Computed values

Sc8Si5C (I-4) was studied in GGA-PBEsol, where its transverse speed of sound in a polycrystal equals 3.766 km/s and its elastic Debye temperature equals 476.3 K.